Calculated properties

Within DFT-r2SCAN, VCr3Pt12 [Im-3m] is found to have a magnetic moment per atom of 0.6 μ_B/atom.
Within DFT-PBEsol, a (001)-oriented film of HfVO4 (~10 Å thick ({110} of the parent tetragonal lattice), outermost O replaced by S) (remark: doubtful: the k-mesh, or the interpolation on it, may be too coarse) is found to have a magnetic moment per atom of 0.2 μ_B/atom.
the (111) Co3Ni surface [Pm-3m, No. 221] (film thickness 6.0 Å) was studied in LDA+SOC, where its magnetic moment per atom equals 1.4 μ_B/atom.
Within N12, LuY2Fe9 [R-3m, No. 166] is found to have a magnetic moment per atom of 1.4 μ_B/atom.
the (001) Rh2Ni3 surface [Immm, No. 71] (film thickness 19.2 Å) was studied in DFT-PBEsol, where its magnetic moment per atom equals 0.5 μ_B/atom.
Within DFT-PBEsol, Mn3Sn [Fm-3m] (remark: not the ground state) is found to have a magnetic moment per atom of 1.7 μ_B/atom.
Within DFT-PBEsol, the (010) surface of Fe5Ni6Cu [Cmmm] (15.8 Å film) is found to have a magnetic moment per atom of 1.4 μ_B/atom.
Within DFT-PBEsol, the (100) surface of VW [Cmmm] (13.8 Å film) is found to have a magnetic moment per atom of 0.2 μ_B/atom.
the (110) zircon-type HoVO4 surface (film thickness 5.0 Å) was studied in DFT-HSE06, where its magnetic moment per atom equals 0.7 μ_B/atom.
the (100) Fe2Co2Al7 surface [C2/m, No. 12] (film thickness 8.9 Å) was studied in HSE03, where its magnetic moment per atom equals 0.6 μ_B/atom.
Mn4Al4SiGe3 [I4mm, No. 107] was studied in optPBE-vdW, where its magnetic moment per atom equals 0.5 μ_B/atom.
Within DFT-r2SCAN, MgLa2FeS6 [R-3] is found to have a magnetic moment per atom of 0.2 μ_B/atom.